Compound & Symmetry & System & Theory & Result \\
\hline
delta-molybdenum mononitride & P6$_{3}$mc, no. 186 & W-on-Mo substitution (W$_{\mathrm{Mo}}$) (site 2 of 2), 1 of 16 replaced & PBE & density of states within about 0.4 eV of the Fermi energy 0.410 states/eV per atom \\
NaLiNb$_{2}$Br$_{12}$ (sodium lithium niobium bromide) & Pc, no. 7 & - & r2SCAN+rVV10 & V/N 28.8 Å³ per atom \\
(100) Pb$_{2}$SnSeTe$_{2}$ surface & Imm2, no. 44 & film 4.4 angstroms in thickness & r2SCAN & average nearest-neighbor distance ⟨d$_{NN}$⟩ 2.883 angstrom; film thickness (nucleus to nucleus) 2.016 angstrom; minimum interatomic distance 2.730 angstrom \\
Al12SbP3As8 & Cm & - & LDA & directionally averaged hole effective mass (harmonic mean) 0.250 mₑ \\